Calculated properties

SiH4* dissociating to SiH3* + H* on Co/Si-terminated CoSi(100) at 3.2 Me-amd/nm², 1.56 nm² cell, Me-amd: N,N'-dimethylacetamidinate by r²SCAN+rVV10//rev-vdW-DF2 (remark: the same calculation in rev-vdW-DF2 missed its lab check on clean surfaces' barriers; the layer rearranges into a lower form than its reference; the layer has a lower arrangement that the search missed; the slab's lower magnetic state isn't used) → reverse barrier height, E_b,rev, from products at infinite separation on the surface 0.65 eV
the reaction CH3CH2I* → CH3CHI* + H* on Mo(110) precovered with 1.7 PhEt per nm², 1.75 nm² cell, PhEt: ethylbenzene by rev-vdW-DF2 (remark: this method missed its lab check on clean surfaces' barriers; an adsorbed state may be short-lived; the barrier may be far too high, as the path may not begin at the reactant's lowest pose; the layer rearranges into a higher form than its reference, and a lower one may exist; the search may have missed a lower arrangement of the layer; the path may rise further; only an estimate, as no saddle converged; further bonds break past the saddle; the top lies below the separated reactants or products) → reverse barrier height, E_b,rev, from products at infinite separation on the surface -1.27 eV